Calculated properties

With transition-state theory on r²SCAN+rVV10, we obtain for tricarbonyl(trimethylenemethane)ruthenium adsorbed on a full inhibitor layer of 1,2,4-triazole (bound by triazole → C2H3N3*; 3.8 per nm²) on bare Ru(0001) (1.57 nm² cell) (remark: not checked against measurements; the adsorbed precursor has a lower state, perhaps behind a barrier; with estimated vibrations) an Arrhenius Ea for molecular desorption at 250 °C of 0.62 eV, a lg(A/s⁻¹) for desorption of the undissociated molecule, T = 250 °C of 17.6, a 150 °C rate constant for desorption as the intact molecule, as log10(k/s⁻¹) of 10.1, a 250 °C rate constant for desorption as the intact molecule, as log10(k/s⁻¹) of 11.6 and a 350 °C rate constant for desorption as the intact molecule, as log10(k/s⁻¹) of 12.5.
Calculations on MoCl5 adsorbed on a full inhibitor layer of 2,2,6,6-tetramethyl-3,5-heptanedione (enol) (bound by Hthd + NH2* → C11H19O2* + NH3; 1.7 per nm²) on amorphous Si3N4 with 4.3 NH2 and 4.3 NH per nm² (1.16 nm² cell) with transition-state theory on HSE06-D3(BJ)//r²SCAN+rVV10 (remark: not checked against measurements; its electronic state is in doubt; one patch of a glass that a learned potential made; the slab has a lower form; with estimated vibrations) yield an Arrhenius Ea for molecular desorption at 400 °C of 0.49 eV, a 250 °C rate constant for desorption as the intact molecule, as log10(k/s⁻¹) of 11.7 and a 400 °C rate constant for desorption as the intact molecule, as log10(k/s⁻¹) of 12.7.
Calculations on RuO4 adsorbed on a full inhibitor layer of HCOOH (bound by HCOOH + OH* → CHO2* + H2O; 1.4 per nm²) on methylated a-SiO2 (SiOCH model) with 2.8 Si-CH3 and 1.4 OH per nm² (A = 1.45 nm² per cell) with transition-state theory on HSE06-D3(BJ)//r²SCAN+rVV10 (remark: not checked against measurements; one patch of a glass that a learned potential made; the slab may have a lower form; with estimated vibrations) yield an Arrhenius Ea for molecular desorption at 250 °C of 0.49 eV, a 150 °C rate constant for desorption as the intact molecule, as log10(k/s⁻¹) of 9.6, a 250 °C rate constant for desorption as the intact molecule, as log10(k/s⁻¹) of 10.7 and a 350 °C rate constant for desorption as the intact molecule, as log10(k/s⁻¹) of 11.4.
Calculations on benzenethiol adsorbed on amorphous Al2O3 with 7.2 OH/nm² (A = 1.11 nm² per cell) with transition-state theory on r²SCAN+rVV10 (remark: not checked against measurements; one patch of a glass that a learned potential made; the slab has a lower form) yield an Arrhenius Ea for molecular desorption at 250 °C of 0.95 eV, a lg(A/s⁻¹) for desorption of the undissociated molecule, T = 250 °C of 17.5, a 150 °C rate constant for desorption as the intact molecule, as log10(k/s⁻¹) of 6.2, a 250 °C rate constant for desorption as the intact molecule, as log10(k/s⁻¹) of 8.4, a 350 °C rate constant for desorption as the intact molecule, as log10(k/s⁻¹) of 9.9 and a 450 °C rate constant for desorption as the intact molecule, as log10(k/s⁻¹) of 10.9.
Calculations on methoxo(methyl)bis(methylcyclopentadienyl)hafnium adsorbed on a full inhibitor layer of acetic acid (bound by AcOH + OH* → C2H3O2* + H2O; 6.7 per nm²) on amorphous HfO2 with 6.7 OH/nm² (A = 1.19 nm² per cell) with transition-state theory on rev-vdW-DF2//r²SCAN+rVV10 (remark: not checked against measurements; one patch of a glass that a learned potential made; with estimated vibrations) yield an Arrhenius Ea for molecular desorption at 250 °C of 0.67 eV, a 150 °C rate constant for desorption as the intact molecule, as log10(k/s⁻¹) of 10.8 and a 250 °C rate constant for desorption as the intact molecule, as log10(k/s⁻¹) of 12.3.
With transition-state theory on optB88-vdW//r²SCAN+rVV10, we obtain for (cyclopentadienyl)tris(dimethylamido)hafnium adsorbed on a full inhibitor layer of thiophene (bound by thiophene → C4H4S*; 2.7 per nm²) on clean W(110) surface (A = 1.48 nm² per cell) (remark: not checked against measurements; with estimated vibrations) an Arrhenius Ea for molecular desorption at 250 °C of 1.03 eV, a 150 °C rate constant for desorption as the intact molecule, as log10(k/s⁻¹) of 6.9, a 250 °C rate constant for desorption as the intact molecule, as log10(k/s⁻¹) of 9.2 and a 350 °C rate constant for desorption as the intact molecule, as log10(k/s⁻¹) of 10.8.
Calculations on tricarbonyl(trimethylenemethane)ruthenium adsorbed on a full inhibitor layer of 3-hexyne (bound by hexyne → C6H9* + ½ H2; 2.8 per nm²), less one molecule per cell, on bare TiN(100) surface (A = 1.78 nm² per cell) with transition-state theory on rev-vdW-DF2//r²SCAN+rVV10 (remark: not checked against measurements; its electronic state is in doubt; with estimated vibrations) yield an Arrhenius Ea for molecular desorption at 250 °C of 0.69 eV, a 150 °C rate constant for desorption as the intact molecule, as log10(k/s⁻¹) of 11.4 and a 250 °C rate constant for desorption as the intact molecule, as log10(k/s⁻¹) of 13.0.
Calculations on MoO2Cl2 adsorbed on a full inhibitor layer of butanethiol (bound by BuSH → C4H9S* + ½ H2; 6.1 per nm²), less one molecule per cell, on clean Cu(111) surface (A = 1.48 nm² per cell) with transition-state theory on r²SCAN+rVV10 (remark: not checked against measurements; the inhibitors move aside, over an unknown barrier; with estimated vibrations) yield an Arrhenius Ea for molecular desorption at 400 °C of 1.16 eV, a lg(A/s⁻¹) for desorption of the undissociated molecule, T = 400 °C of 16.7, a 250 °C rate constant for desorption as the intact molecule, as log10(k/s⁻¹) of 5.5, a 400 °C rate constant for desorption as the intact molecule, as log10(k/s⁻¹) of 8.0 and a 550 °C rate constant for desorption as the intact molecule, as log10(k/s⁻¹) of 9.5.
Calculations on MoCl5 adsorbed on a full inhibitor layer of acetic acid (bound by AcOH + OH* → C2H3O2* + H2O; 3.8 per nm²), less one molecule per cell, on disordered RuO2 layer on Ru(0001), with 3.8 OH per nm² (a model of ruthenium's native oxide) (A = 1.57 nm² per cell) with transition-state theory on optB88-vdW//r²SCAN+rVV10 (remark: not checked against measurements; its electronic state is in doubt; one patch of a glass that a learned potential made; the reference layer relaxed to a lower form; with estimated vibrations) yield an Arrhenius Ea for molecular desorption at 400 °C of 1.78 eV, a 250 °C rate constant for desorption as the intact molecule, as log10(k/s⁻¹) of 1.8, a 400 °C rate constant for desorption as the intact molecule, as log10(k/s⁻¹) of 5.6 and a 550 °C rate constant for desorption as the intact molecule, as log10(k/s⁻¹) of 8.1.